Computed values

Formula	Symmetry	Theory	Remark	Result
CsYbGaS3	Cmcm	r2SCAN+rVV10	-	Cs 5p electron count per atom (filled states) 6.0; cesium 5p band centre (filled states only, Fermi level at zero) -10.07 eV; Yb 5d electron count per atom (filled states) 1.6; Yb 4f electron count per atom (filled states) 13.8; ytterbium 4f band centre (filled states only, Fermi level at zero) -0.38 eV; Ga 4s electron count per atom (filled states) 0.9
Ca₄GeP	P4/mmm, No. 123	r2SCAN meta-GGA	-	minimum Ca–P interatomic distance 3.02 Å; minimum Ca–Ge interatomic distance 3.04 Å
Sr₂AuZnN	P2₁/m, No. 11	r2SCAN meta-GGA	-	mean atoms-in-molecules (AIM) basin volume for Sr 19.8 Å3; mean atoms-in-molecules (AIM) basin volume for Au 38.5 Å3; mean atoms-in-molecules (AIM) basin volume for Zn 19.1 Å3; mean atoms-in-molecules (AIM) basin volume for N 19.5 Å3
C₁₂H₁₀BiI₃N₂	P-1, No. 2	r2SCAN+rVV10	-	E_form -0.06 eV atom⁻¹
Sc₂TaPd₉	P4/mmm, No. 123	r2SCAN meta-GGA	-	PDOS(E_F) of scandium 3d orbitals per eV per atom of Sc 0.15; PDOS(E_F) of tantalum 5d orbitals per eV per atom of Ta 0.29; PDOS(E_F) of palladium 4d orbitals per eV per atom of Pd 0.049
V2MoSn	P4/mmm	r2SCAN meta-GGA	-	density of states at the Fermi level with spin-orbit coupling 0.58 per eV per atom
Ca₃InN	Pm-3m, No. 221	r2SCAN meta-GGA	-	λ_dip (reflectance) 470 nm; reflectance at the dip 15 %
Hf2V2GeSi	P4mm	r2SCAN meta-GGA	-	average interband dielectric loss factor ε″ over the 800–2500 nm band 33
PmPo	Fm-3m, No. 225	r2SCAN+rVV10	-	mean atoms-in-molecules (AIM) basin volume for Pm 22.7 Å3; mean atoms-in-molecules (AIM) basin volume for Po 43.9 Å3
Sc₄Ru₂RhIn	R-3m, No. 166	r2SCAN meta-GGA	metallic, and in good metals electrons carry most of the heat	bulk modulus divided by modulus of rigidity 2.97; longitudinal elastic wave velocity (v_l) 5.14 km/s; S-wave velocity V_S 2.47 km/s; mean sound velocity v_m 2.78 km/s; T_D 318 K; theoretical minimum κ_L 0.83 W m-1 K-1
C₉H₁₁N₃O₂S	P-1, No. 2	r2SCAN+rVV10	-	principal component of the electric field gradient at the sulfur site 21.6 ×10²¹ V/m²; quadrupole asymmetry parameter for sulfur 0.37; magnitude of e²qQ/h at the S site 36.3 MHz; S NQR frequency ν_NQR (highest line) 18.5 MHz
Y3Mg3PdCuAu	P-6	r2SCAN meta-GGA	-	magnitude of e²qQ/h at the Cu site 3.62 MHz; Cu NQR frequency ν_NQR (highest line) 1.81 MHz